formula; symmetry; theory; result; experiment
Y5Ga2Te; I4/mcm; r2SCAN; magnetic moment on the gallium atom -0.04 μ_B; -
NH4MnCl3; P21/c; r²SCAN+U+rVV10; "distance to the convex hull 0.0 meV per atom; crystallographic density Dx 2.25 g cm⁻³"; NH4MnCl3 (cubic perovskite, Pm-3m): density 2.35 g/cm³ (298 K, pycnometry)
BaPdZn2Ga; P4/mmm; r2SCAN; "Ba 5d PDOS at EF (states/eV/Ba atom) 1.53; Pd 4d PDOS at EF (states/eV/Pd atom) 0.23; Zn 3d PDOS at EF (states/eV/Zn atom) 0.009; Ga 4s PDOS at EF (states/eV/Ga atom) 0.028; Ga 4p PDOS at EF (states/eV/Ga atom) 0.64"; -
AuPd4Ni; Pmmm; r2SCAN; "Ni 3d PDOS at EF (states/eV/Ni atom) 0.83; Pd 4d PDOS at EF (states/eV/Pd atom) 0.94; Au 5d PDOS at EF (states/eV/Au atom) 0.26"; -
Ba5I2O12; Pnma; r²SCAN shifted to the HSE06 gap; "refractive index n (λ → ∞) 1.86; optical dielectric constant 3.46; optical constant n at 589 nm 1.89; long-wavelength Δn 0.009; refractive-index anisotropy at 589 nm 0.009; Abbe number 46"; -
OsCrBaO6; P312; r2SCAN; "mean net atomic charge of Ba from Bader analysis 1.72 e; mean net atomic charge of Cr from Bader analysis 1.98 e; mean net atomic charge of Os from Bader analysis 2.64 e; mean net atomic charge of O from Bader analysis -1.06 e"; -
tantalum dioxychloride; Cmcm; r²SCAN+rVV10 shifted to the HSE06 gap; "absorption threshold for vertical transitions at α = 1 μm⁻¹ 3.97 eV; calculated E_onset − Eg 0.36 eV; absorption threshold for vertical transitions at α = 10 μm⁻¹ 4.36 eV; direct optical absorption coefficient α at λ = 589 nm 0.00 per μm; maximum theoretical PV efficiency for a 0.5-micrometer-thick absorber (direct absorption only) 0.2 %"; -
Pd8GeSb2; Immm; r2SCAN; "abs(CQ) for Sb 64.5 MHz; maximum antimony nuclear quadrupole resonance (NQR) frequency 17.6 MHz"; -
(NH4)2Be2NiF8·6H2O; P21/c; r²SCAN+U+rVV10; magnetic moment on the nickel atom 1.73 μ_B; -
monoclinic Mo9O26; P2/c; r²SCAN+U; "n(Mo 4d) per atom summed over filled states 3.3; occupied Mo 4d band centre relative to the VBM -6.14 eV; n(O 2p) per atom summed over filled states 4.7; occupied O 2p band centre relative to the VBM -4.66 eV"; -
DyAsS; Pnma; r2SCAN; mean atomic volume 20.7 A^3/atom; -
CaNiPdSi2; I-4m2; r2SCAN; "L* 74; CIELAB a* 6; CIELAB b* 7; C* (CIELAB color) 9"; -
Ag2Ni3F8; C2/m; r²SCAN+U; "⟨V_Bader⟩(Ag) 21.4 Å³; ⟨V_Bader⟩(Ni) 8.9 Å³; ⟨V_Bader⟩(F) 13.4 Å³"; -
AgCmSe2; P-421m; HSE06; calculated bandgap energy 1.85 eV; -
(NH4)2Fe(SO4)2·6H2O; P21/c; r²SCAN+U+rVV10; paramagnetic Curie temperature θp 0.019 K; Curie-Weiss temperature 2 K
Sr5RaSe6; C2/m; r²SCAN+rVV10; calculated bandgap energy 2.57 eV; -